Computed values

[GGA-PBEsol] hexagonal YAgSn in P63mc, (10-10) surface, t_film = 12.1 Å: surface energy σ = 1.4 J/m²
[r2SCAN+SOC] rhombohedral AgCu6 in R-3, platinum substitutional on silver (Pt_Ag), 1 out of 4: DOS within ~0.4 eV of E_F = 0.304 states/eV per atom
[rVV10] monoclinic VOF3 in P21/c, sheet, 2L: computed bandgap energy = 3.3 eV
[GGA-PBEsol] trigonal TaW4MoN6 in P3m1, carbon substitutional on nitrogen (C_N) (site 2 of 6), 1 out of 24: DOS within ~0.4 eV of E_F = 0.659 states/eV per atom